Calculated properties

Zn2NiSeO6 (C2/c) | HSE06 hybrid DFT | maximum absolute site-projected moment within Ni spheres: 1.70 μ_B
Pt2Pd2IrFe2 (C2/m) | r2SCAN meta-GGA | shear elastic modulus: 80.7 GPa | Young's modulus: 216 GPa | Poisson's ratio σ: 0.34 | mass density: 15 g/cm^3 | inverse volume compressibility: 218 GPa | universal elastic anisotropy index: 0.94
AlAgSi2O6 (C2/c) | r2SCAN meta-GGA | C11: 70.2 GPa | C12: 23.9 GPa | C13: 36.5 GPa | C22: 92.8 GPa | C23: 82.5 GPa | C33: 196 GPa
Bi2Pb3Te6 (R-3m) | r²SCAN+rVV10 | electron effective mass for density of states calculations: 0.40 m₀ | effective density of states in the conduction band at 300 K: 6.3e+18 cm^-3 | ΔE to next CB: 0.09 eV | effective hole mass: 0.23 m₀ | m*_DOS,h: 0.25 m₀ | valence band effective density of states N_v at 300 K: 3.2e+18 cm^-3
Tl5I5Cl (C2/m) | r²SCAN+rVV10 | Tl–Cl nearest-neighbor distance: 3.17 Å | Tl–I nearest-neighbor distance: 3.26 Å
BaSiP2 (I-42d) | r²SCAN + SOC | spin splitting of the valence band: 0.00 meV | spin-splitting parameter α of the valence band: 0.05 eV Å | CB spin splitting: 0.00 meV
Ga5Sc4Si2 (P2/m) | r2SCAN meta-GGA | mean Sc Bader volume: 11.9 Å^3 | mean Ga Bader volume: 22.1 Å^3 | mean Si Bader volume: 21.1 Å^3
Np2AcK3Se6 (C2/m) | r²SCAN+rVV10 | energy separation between the spin-up and spin-down valence band maxima: 1.64 eV | conduction band edge splitting ΔE_c between spin channels: 0.32 eV
SnPt6Rh2 (P4_2/mnm) | HSE06 hybrid DFT | computed electronic band gap: 0.00 eV
C19H13BrO2 (P21) | r²SCAN+rVV10 | average C Bader charge: 0.08 e | average H Bader charge: 0.07 e | average O Bader charge: -1.17 e | average Br Bader charge: -0.14 e
Cr6CaS8 (R-3) | r2SCAN meta-GGA | average Ca Bader charge: 1.60 e | average Cr Bader charge: 1.18 e | average S Bader charge: -1.08 e
Y6Ge2BiTe3 (C2/m) | r²SCAN+rVV10 | yttrium 4d occupation number per atom: 2.0 | germanium 4s occupation number per atom: 1.4 | normalized first moment of the occupied Ge 4s projected density of states about E_F: -8.27 eV | germanium 4p occupation number per atom: 3.3 | normalized first moment of the occupied Ge 4p projected density of states about E_F: -1.84 eV | bismuth 6s occupation number per atom: 1.6